Computed values

When Mg on the Li site (Mg_Li) (2-fold site) in Li₃N (P6/mmm) (+1% (0001) epitaxial strain, dopant fraction 1/24) is calculated with DFT-PBEsol, the cell length a is 3.645 angstrom, the lattice constant c is 3.890 angstrom, the ⟨dNN⟩ (dopant site, 2-fold coordination) is 1.979 angstrom and the relative change in volume per atom is 1.153 %.
When a (010) slab of NiPtGe₂ (Pmc2₁) (17.8 Å thick film) is calculated with PET-OMat-S (machine-learned potential), the E_surf is 1.44 J/m².
When MoNbCN (P3m1) is calculated with DFT-r2SCAN, the density of states within about 0.2 eV of the Fermi energy is 0.296 states/eV per atom and the mean Fermi velocity ⟨vF⟩ is 3.526 10⁵ m/s.
When NiRuGe₂ (P2₁/m) is calculated with DFT-PBEsol, the cell length a is 5.667 angstrom, the unit-cell edge length b is 3.105 angstrom, the lattice constant c is 6.319 angstrom, the density ρ is 9.113 g/cc, the average nearest-neighbor distance ⟨dNN⟩ is 2.395 angstrom and the β (conventional cell) is 90.40 degrees.
When C substituting for N (next to 4 Hf and 2 Zr) in HfZrN (Cmmm) (1 in 8) is calculated with DFT-r2SCAN, the cell length a is 7.542 angstrom, the unit-cell edge length b is 7.675 angstrom, the lattice constant c is 3.289 angstrom, the ⟨dNN⟩ (dopant site, 6-fold coordination) is 2.278 angstrom and the relative change in volume per atom is 0.698 %.
We ran LDA+U on CoMnBa₂O₆ (P3̄m1) and found that its net magnetic moment μ is 0.40 Bohr magnetons per atom.
We ran DFT-r2SCAN on the (0001) surface of Mn3Sn (P63/mmc) (6.4 Å film) (remark: doubtful) and found that its electron work function is 4.34 eV.
We ran DFT-PBEsol on WNbS₂Se₂ (P3m1) and found that its density of states within about 0.4 eV of the Fermi energy is 0.385 states/eV per atom.
We ran PW91 on a (001) slab of rutile OsO₂ (6.4 Å thick film) and found that its E_surf is 2.11 J/m².
We ran r2SCAN+D4 on the (110) surface of NaBi (P4/mmm) (9.6 Å film) and found that its density of states within about 0.2 eV of the Fermi energy is 0.349 states/eV per atom.
When a (010) slab of PtCoSi₂ (Pmc2₁) (5.9 Å thick film) is calculated with DFT (LDA), the electron work function is 4.77 eV.
We ran DFT-r2SCAN on ordered Si₀.₅Ge₀.₅ (P1) and found that its mean nearest-neighbour (NN) distance of silicon for a coordination number of 4 is 2.414 angstrom.
We ran PET-OMat-S (machine-learned potential) on neutral antisite Sn on the Si sublattice (Sn_Si) (site 11 of 11) in ordered Sn₀.₁₈₇₅Ge₀.₁₂₅Si₀.₆₈₇₅ (Cm) (supercell size: 48 atoms, reference: pure elements) and found that its E_f is 0.02 eV.
We ran DFT-r2SCAN on neutral antisite Te on the Se sublattice (Te_Se) (site 2 of 3) in ordered MoS₀.₂₅Se₀.₇₅Te (P3m1) (supercell size: 48 atoms, reference: pure elements) (remark: doubtful: it includes the strain energy of another functional's geometry) and found that its E_f is 0.66 eV.
When a 2D sheet of ordered ScSbSe₀.₅S₁.₅Te is calculated with DFT (LDA) (remark: doubtful), the EA is 5.00 eV.
When a (112̄0) slab of AgSrAs (P6₃/mmc) (4.4 Å thick film) is calculated with PET-OMat-S+D3(BJ) (machine-learned potential), the E_surf is 1.00 J/m².
When a 2D sheet of Hf₄TiZrS₁₂ is calculated with DFT-HSE06 (remark: doubtful: it includes the strain energy of another functional's geometry), the E_mix (reference: ZrHf₂S₆ and TiHf₂S₆ sheets of the same type) is 2.465 meV atom⁻¹.
When a (0001) film of Cu (about 8 Å thick) is calculated with DFT-PBEsol, the cell length a is 2.523 angstrom, the average nearest-neighbor distance ⟨dNN⟩ is 2.506 angstrom and the distance between the outermost atomic planes is 6.129 angstrom.
We ran r2SCAN+D3(BJ) on a neutral S monovacancy (V_S) (site 3 of 3) in ordered MoS₀.₇₅Se₁.₂₅ (P3m1) (36-atom host supercell) and found that its mean radial shift ⟨Δr⟩ of the defect's first neighbours (negative if inward) is 0.017 angstrom and its maximum change in position of a host atom is 0.116 angstrom.
When NiPdCoFe (Pmmm) is calculated with DFT-PBEsol, the density of states within about 0.4 eV of the Fermi energy is 0.809 states/eV per atom, the spin polarization near the Fermi level is -56.46 % and the largest single-site spin moment (m_max) is 2.850 Bohr magnetons.
When a sheet of ZrTiSeS5 (Pm) (1 layer) is calculated with PBE+D3(BJ) (remark: doubtful), the IP is 5.71 eV.
When a (0001) slab of Pt₃Mg₂O₈ (R3̄m) (9.7 Å thick film) is calculated with HSE06@PBE, the calculated E_gap is 3.54 eV.
When a neutral O monovacancy (V_O) (site 4 of 6) in YLa₃O₆ (P3m1) (supercell size: 30 atoms, reference: pure elements) is calculated with DFT-PBE (remark: doubtful: it includes the strain energy of another functional's geometry), the E_f is 6.49 eV.
Experiment gives undoped TiO2 (anatase, I41/amd) a band gap of 3.3 eV. When Ta on the Ti site (Ta_Ti) in anatase (TiO₂) (sublattice concentration 1/10) is calculated with revPBE, the calculated largest eigenvalue gap in the neighborhood of the Fermi level is 2.276 eV and the calculated electronic gap between occupied and empty levels is 0.000 eV.
When ZrSeTe (P3m1) is calculated with PBE+D3(BJ), the cell length a is 3.808 angstrom, the lattice constant c is 19.00 angstrom, the density ρ is 6.217 g/cc, the average nearest-neighbor distance ⟨dNN⟩ is 2.750 angstrom and the avg. interlayer spacing is 6.332 angstrom.
When neutral antisite Hf on the Ti sublattice (Hf_Ti) in ordered Hf₀.₅Ti₀.₅N (P4/mmm) ((001)-oriented, in-plane biaxial strain of +2%, supercell size 32 atoms) is calculated with DFT-PBE, the density of states within about 0.4 eV of the Fermi energy is 0.386 states/eV per atom.
When a (110) slab of NiPdCo₂ (Pmmm) (6.2 Å thick film) is calculated with DFT-r2SCAN, the net magnetic moment μ is 1.27 Bohr magnetons per atom.
When a (110) slab of NiCoFe₂ (P4/mmm) (6.0 Å thick film) is calculated with DFT-r2SCAN (remark: doubtful: it includes the strain energy of another functional's geometry), the E_surf is 2.10 J/m².
We ran DFT-r2SCAN on Ti on the Cr site (Ti_Cr) in C15 Cr₂Nb (sublattice concentration 1/16) and found that its substitution energy is -0.32 eV.
We ran HSE06@PBE on a (112̄0) slab of ordered AlP₀.₅Sb₀.₅ (P3m1) (18.4 Å thick film) and found that its EA is 3.63 eV.
When Co on the vanadium site (Co_V) in VTi₂N₃ (I4/mmm) (sublattice concentration 1/5) is calculated with BLYP, the density of states within about 0.4 eV of the Fermi energy is 0.589 states/eV per atom.
We ran DFT (LDA) on TaWS2Se2 (P3m1) (remark: doubtful: the average over energy may be far from the value at the Fermi level itself, and can even change the other way) and found that its density of states within about 0.4 eV of the Fermi energy is 0.354 states/eV per atom.